{"formula": "monoclinic NbO₆RuSr₂", "sg": "C2/m", "case": "uniaxial [010] strain of +2%, laterally clamped", "xc": "GGA-PBE", "average DOS within approximately ±0.2 eV of the Fermi level [states/eV per atom]": 0.318, "near-EF spin polarization [%]": -83.89, "highest spin moment of any atom [Bohr magnetons]": 0.800}
{"formula": "Cd3BiNAs2", "sg": "P-6m2", "xc": "rSCAN", "average DOS within approximately ±0.2 eV of the Fermi level [states/eV per atom]": 0.166}